First-principles data

When chalcopyrite MgGeP2(001) with a tetragonal AlInP2(001) [zincblende (100)] overlayer, fit 2 is calculated with r²SCAN+rVV10 (remark: not checked against measurements), the VBM of AlInP2 relative to MgGeP2 is 0.00 eV and the CBM of AlInP2 relative to MgGeP2 is 0.12 eV.

We ran r²SCAN with HSE06 band edges on Si(110) with a Hf5Si3 overlayer, with segregated Ga (remark: this method failed its lab check) and found that its barrier height Φ_Bn is 0.57 eV and its barrier height Φ_Bp is 0.55 eV.

When face-centered cubic Pd(111)/trigonal BaSb2O6(10-11) is calculated with r²SCAN+rVV10 with HSE06 band edges (remark: this method failed a lab check: a barrier's change between two metals on one substrate), the barrier height Φ_Bn is 1.65 eV and the barrier height Φ_Bp is 3.22 eV.

When a film of orthorhombic YAlO3(100) on cubic RuAl(110) is calculated with r²SCAN+rVV10 (remark: an idealized interface; this method failed its lab check), the ion-relaxed inverse interfacial capacitance C_i⁻¹ is -0.5 m²/F and the added EOT (electronic + ionic response) is -0.2 Å.